DFT results

* Ti2AgZn (No. 123): DFT-PBE calculated E_g 0.0 eV
* Mg3P2 (No. 164): HSE06@PBE calculated E_g 1.9 eV; vs experiment: Mg3P2 (Ia-3): band gap = 1.6 eV (approximate value)
* GeSi3 (Pmn21), (100) surface, 5.9 Å film, hydrogen-capped: HSE06@PBE calculated E_g 2.9 eV
* Sn2Si3Ge (No. 8): DFT-HSE06 calculated E_g 0.6 eV
* CoP, slab model of the (001) surface, about 11 Å thick, with B for the outermost P: DFT-PBEsol calculated E_g 0.0 eV
* GeSi2N4 (P21/m), (010) surface, 5.9 Å film: DFT-HSE06 calculated E_g 2.8 eV
* LiSbO2 (No. 99): rev-vdW-DF2 calculated E_g 1.4 eV
* Ge(101) (No. 139), 10.3 Å film, hydrogen-capped: HSEsol calculated E_g 1.1 eV
* Sc2InN3 (Immm): DFT-r2SCAN calculated E_g 1.6 eV
* rocksalt LuN(001), 4.7 Å film: HSE06@PBE calculated E_g 1.7 eV; vs experiment: bulk LuN (rock-salt, Fm-3m): band gap = 1.55 eV
* GeSb2S2Te2 (No. 160), 2D form, 2 layers: rev-vdW-DF2 (remark: doubtful) calculated E_g 0.2 eV
* HfZrO4(001) (No. 4), 15.6 Å film: WC calculated E_g 3.4 eV
* Heusler NbRu2Al(110), 8.6 Å film: DFT-PBEsol calculated E_g 0.0 eV
* CdZnAs2S6 (C2): DFT-HSE06 calculated E_g 2.6 eV
* PbZnSSe(10-10) (No. 186), 6.8 Å film: HSE06@PBE calculated E_g 2.7 eV
* TiSi (Cmmm): revPBE calculated E_g 0.0 eV; vs experiment: TiSi (Pnma): band gap = 0 eV (metallic, no gap)
* Pt2Pd2Se4TeS3, sheet: PBE0@PBE calculated E_g 2.7 eV
* NbSiC2(10-10) (No. 186), 11.0 Å film: r2SCAN+rVV10 calculated E_g 0.0 eV
* Nb2AsP (Pc), (010) surface, 14.3 Å film: DFT-PBEsol (remark: doubtful: the gap is so narrow that the bands may be crossed or inverted) calculated E_g 0.0 eV
* alpha′-Ga2S3(010) (No. 9), 6.6 Å film: HSE06@PBE calculated E_g 3.0 eV; vs experiment: bulk Ga2S3 (α, monoclinic, Cc): optical gap = 3.44 eV
* WSi2, (101) film, about 9 Å thick, with As for the outermost Si: DFT-r2SCAN calculated E_g 0.0 eV
* Ga4P3As (Amm2): DFT (LDA) calculated E_g 1.3 eV; vs experiment: GaP0.75As0.25 (alloy, F-43m): band gap = 2.12 eV (300 K, indirect, single-crystal epitaxial film, optical measurement)
* TiGeO4 (No. 186): DFT-r2SCAN calculated E_g 4.9 eV
* HgS, slab model of the (110) surface, about 10 Å thick: HSE06@PBE calculated E_g 1.3 eV